Calculated properties

Task: estimate the LAK on r2SCAN geometries result for a Zn atom (bonded to 4 O at 1.87 to 2.13 Å) in a-InGaZnO$_4$ obtained at a quenching rate of 270 K ps⁻¹ (no defects, quench #5) (remark: such values missed their lab check; a learned potential made the glass).
Answer: quadrupole coupling C_Q of ⁶⁷Zn 25.5 MHz

Q: What does transition-state theory on rev-vdW-DF2//r2SCAN+rVV10 give for the reaction Hf(NEtMe)4 → C12H31HfN4* + H* (by C-H scission; Hf(NEtMe)4 = tetrakis(ethylmethylamido)hafnium) at a full inhibitor layer of butanethiol (bound by BuSH → C4H9S* + ½ H2; 5.7 per nm²), less one molecule per cell, on bare Ru(0001) (1.57 nm² cell, gas at 10 Pa) (remark: not checked against measurements; with estimated vibrations)?
A: The Arrhenius activation energy of the reaction from the adsorbed state (250 °C) is 1.93 eV, the log10 of the rate constant of the reaction from the adsorbed state in s⁻¹ (250 °C) is -8.9, the log10 of the reverse rate constant in s⁻¹ (250 °C) is 8.6 and the log10 of the reaction probability per collision (250 °C) is -24.3.

Q: What does ωB97M-V without VV10//ωB97X-D3(BJ) give for gaseous tBuCOOH (name: pivalic acid)?
A: The dipole moment is 1.74 D and the mean static electronic polarizability is 10.4 Å³.

Q: What does PBEsol on rescaled r2SCAN geometries give for a free-standing 0.66 nm thick (100) film of TaP (space group I41md) (4 atomic layers, 300 K, current along [010]) (remark: not checked against measurements)?
A: The ballistic conductance per width is 3.49 G₀/nm, the ballistic conductance per cross-sectional area is 0.409 ×10¹⁵ S/m², the ratio to the bulk's ballistic conductance per area is 8.03 and the ratio to the bulk's conductivity (at the same constant relaxation time) is 4.56.

Q: What does r2SCAN-D4//PBE0-D3(BJ) give for the gas-phase reaction SiH2Br2 → SiBr2 + H2 (remark: the same calculation in ωB97M-V missed its lab check)?
A: The activation enthalpy at 298 K (one step) is 273.7 kJ/mol.

Task: estimate the r2SCAN+rVV10 result for the etch step NF3(g) → F (on 1 Ti) + NF2 (on 1 Ti), where the NF2 is held only through its F, with no bond from its N to the surface (NF3 breaking its N-F bond) on pristine tetragonal SrTiO$_3$(001) with TiO$_2$ termination (surface unit cell of 1.21 nm²) (remark: not checked against measurements).
Answer: adsorption energy before reaction (negative if bound) -0.47 eV

Task: estimate the HSE06 on r2SCAN+rVV10 geometries result for w-Al$_{0.67}$Sc$_{0.33}$N:La with La at 16.7% of cation sites (film orientation (0001), biaxial strain +1%, one Al$_{24}$Sc$_{16}$La$_8$N$_{48}$ SQS, switching path: uniform, via layered hexagonal).
Answer: calculated band gap (at the transition state) 2.06 eV

Q: What does RPBE//rev-vdW-DF2 give for an adlayer of atomic I on Si/Ti-terminated Ti5Si3(0001) (1.44 nm² cell) (remark: not checked against measurements; its magnetic state may differ from rev-vdW-DF2's; the program warned about an electronic state)?
A: The mean formation energy per adsorbate (0.7 per nm², against I2(g)) is -2.40 eV, the mean formation energy per adsorbate (1.4 per nm², against I2(g)) is -2.39 eV, the mean formation energy per adsorbate (3.5 per nm², against I2(g)) is -1.73 eV, the mean formation energy per adsorbate (5.6 per nm², against I2(g)) is -1.26 eV and the mean formation energy per adsorbate (6.9 per nm², against I2(g)) is -0.99 eV.

Q: What does rev-vdW-DF2//r2SCAN+rVV10 give for the reaction Ti* + F* + HCl(g) → TiCl* + HF(g) at a top Ti atom (originally bonded to 4 O and 2 F) on fluorinated anatase TiO$_2$(101), with 10.3 F per nm² (surface unit cell of 1.16 nm²) (remark: not checked against measurements)?
A: The reaction energy of the ligand's uptake is 0.18 eV.

Q: What does PBE0-D3(BJ) give for the gas-phase reaction GeMe3(OSiMe3) → GeMe3 + OSiMe3 (remark: not checked against measurements)?
A: The bond dissociation enthalpy at 298 K is 446.9 kJ/mol and the reaction entropy at 298 K and 1 bar is 183 J/(mol K).

Task: estimate the a collision-limit estimate on CCSD(T)//PBE0-D3(BJ) with Lindemann falloff result for the gas-phase reaction Al(CH3O)(CH3)2 → Al(CH3O)(CH3) + CH3 (remark: not checked against measurements).
Answer: log10 of an upper bound on the rate constant in s⁻¹ (300 °C, in 100 Pa of N2) -13.5

Task: estimate the ωB97M-V//ωB97X-D3(BJ) result for gaseous SiCl(OMe2) (name: chloro(dimethyl ether)silicon) (remark: not checked against measurements).
Answer: adiabatic ionization energy 5.70 eV

Task: estimate the optB88-vdW//r2SCAN+rVV10 result for the reaction Ru(tmm)(CO)3 → Ru(CO)3* + tmm* (Ru(tmm)(CO)3 = tricarbonyl(trimethylenemethane)ruthenium) at a full inhibitor layer of benzotriazole (bound by benzotriazole → C6H4N3* + ½ H2; 4.7 per nm²) on bare Cu(111) surface (1.48 nm² surface unit cell) (remark: not checked against measurements; a surface atom is drawn up, over an unknown barrier; from a constrained structure, not a true saddle; its electronic state is in doubt).
Answer: transition-state energy (relative to the separated reactants) 3.01 eV, activation barrier (from the adsorbed state) 3.57 eV and shift of the transition-state energy by the inhibitor (inhibited less uninhibited surface, each at its best site) 3.12 eV

Task: estimate the optB88-vdW//rev-vdW-DF2 result for Si2H6 adsorbed on Si-terminated TaSi2(10-12) precovered with 6.5 I per nm² (1.53 nm² cell) (remark: the same calculation in rev-vdW-DF2 missed its lab check on clean surfaces; the surface itself rearranges; an adsorbed state may be short-lived; an adsorbate has partly split; it may split as it lands; the search may have missed a lower arrangement of the layer; it binds differently on the clean surface).
Answer: change in adsorption energy from the clean surface (positive if weaker) 0.76 eV

Q: What does r2SCAN on HSE06 geometries give for a defect pair of a Si vacancy and the H interstitial (V$_{\mathrm{Si}}$–H$_{\mathrm{i}}$) in zinc-blende SiC (3C polytype, charge 0, spin 3/2, about C3v symmetry, nucleus: Si with 4 C at 1.85 to 1.90 Å, 1.85 Å from the atom with the most spin, mean of 3 alike) (remark: a state with opposed spins is lower; not HSE06's ground state)?
A: The net spin on the atom (in its Voronoi cell) is 0.006 electrons.

Task: estimate the scalar-relativistic r2SCAN result for an isolated Cu⁰–Mo⁰ atom pair (lowest-energy electronic solution found).
Answer: highest occupied orbital energy (0.3 Å apart) -4.32 eV, highest occupied orbital energy (0.35 Å apart) -3.88 eV, highest occupied orbital energy (0.4 Å apart) -4.02 eV, highest occupied orbital energy (0.45 Å apart) -4.17 eV, highest occupied orbital energy (0.5 Å apart) -4.22 eV and highest occupied orbital energy (0.6 Å apart) -4.51 eV

Q: What does ωB97X-D3(BJ) give for gaseous SiCl3(dmp)⁺ (doublet, cation of: trichloro(3-dimethylaminopropyl)silane)?
A: The highest Hirshfeld spin population on one Cl atom is 0.01 and the Hirshfeld spin population on the 3-dimethylaminopropyl ligand is 0.99.

Task: estimate the r2SCAN + Landauer transport result for the Al-decorated Σ3(111)/[1$\bar{1}$0] coherent twin GB in fcc-Rh (Rh-site substitution, solute areal density 1.33 nm⁻²) (remark: this method missed its lab check on pure metals' clean boundaries; may not be converged).
Answer: specific resistance added to the clean boundary's 0.0815 fΩ m², specific resistance 0.155 fΩ m², mean electron reflection probability 25.6 % and Landauer conductance per area 1.648 ×10¹⁵ S/m²

Q: What does B2GP-PLYP-D3(BJ)//ωB97X-D3(BJ) give for gaseous RuCpMe (name: (cyclopentadienyl)(methyl)ruthenium) (remark: not checked against measurements; a ground state's spin is unsure; spin-contaminated)?
A: The adiabatic electron affinity is 0.30 eV and the anion vertical detachment energy is 0.57 eV.

Q: What does HSE06 on r2SCAN geometries give for an O atom (bonded to 2 In, 1 Ga and 1 Zn; to 1 In, 1 Ga and 1 Zn without the defect; 3.91 Å from the defect) at an O vacancy (charge 0; the missing O was bonded to 2 In and 2 Ga; nearest metals In at 1.9 Å, Ga at 2.2 Å, In at 2.3 Å, Ga at 2.4 Å and In at 2.9 Å) in In-Ga-Zn oxide (amorphous, 3:2:1 metal atomic ratio) (remark: such values missed their lab check; a learned potential made the glass; the sign means little, as η is near 1)?
A: The quadrupole coupling C_Q of ¹⁷O is 2.69 MHz.

Task: estimate the HSE06 ΔSCF on r2SCAN+rVV10 geometries result for a surface O atom (bonded to Hf, and to Hf of the adsorbate; 0.3 Å above the adsorbate-free surface's top heavy atom; one of 2 alike) beside the adsorbed product of the step O-H* + (O)2Hf(NMe2)2* → (O)3Hf(NMe2)* + HNMe2 (earlier: Hf(NMe2)4 binds at O-H and loses NMe2 as HNMe2, then the grafted group loses NMe2 as HNMe2 to another O-H) on hydroxylated monoclinic HfO2(-111), with 2.3 terminal OH and 2.3 bridging OH per nm² (coverage 0.76 per nm²) (remark: its lab check passed, but had no case like this; the product may have lower forms).
Answer: core-level O 1s binding energy (from the vacuum level of the adsorbate-free surface, calibrated to one measured line) 534.31 eV and core-level O 1s binding-energy shift (relative to the substrate's own line) -0.88 eV

Task: estimate the RPBE result for interstitial O at the Σ3 (111)[1-10] symmetric tilt grain boundary in fluorite NiSi2 (Γ = 1/0.88 atoms/nm²) (remark: not checked against measurements).
Answer: Rice-Wang change in the work of separation per solute atom (negative if embrittling) (solute at its most stable site on either fracture surface) 0.14 eV

Q: What does DD-r2SCAN + one-dimensional multiphonon theory with HSE06 coupling give for a defect pair of substitutional Si on the Ga site and an As vacancy (SiGa–VAs) in zinc-blende GaAs (N↑ − N↓ equivalent to 0 μB at q = +2 and 1 μB at q = +1, higher-lying local minimum at q = +2) (remark: one charge is never the lowest (negative U); the pair isn't bound at some charges; one vibration describes it poorly; such values missed their lab check badly, and real capture can be far faster)?
A: The direct multiphonon capture cross-section at 300 K (hole capture at charge +1) is 1.1e-15 cm².

Task: estimate the scalar-relativistic MP2 result for an isolated pair of neutral Ru and Sn atoms (lowest electronic state found, relative to the separate atoms) (remark: not checked against measurements).
Answer: interaction energy (1 Å apart) 242.8 eV, interaction energy (1.1 Å apart) 158.2 eV, interaction energy (1.2 Å apart) 102.7 eV, interaction energy (1.3 Å apart) 65.90 eV, interaction energy (1.4 Å apart) 40.88 eV and interaction energy (1.5 Å apart) 26.75 eV